## ZrNb5InSb (Pmm2)
r2SCAN+rVV10 results
formation energy from the elements: -0.2 eV atom⁻¹

## Cs<sub>4</sub>HgGa<sub>12</sub>Sb<sub>6</sub>P<sub>4</sub> (I-43m, No. 217)
r2SCAN results
formation energy from the elements: -0.4 eV atom⁻¹

## Mg2Sb2Te5 (P-3m1)
rev-vdW-DF2 results
formation energy from the elements: -0.4 eV atom⁻¹

## Na<sub>3</sub>AsTe<sub>3</sub> (P2<sub>1</sub>3, No. 198)
r2SCAN+rVV10 results
formation energy from the elements: -0.7 eV atom⁻¹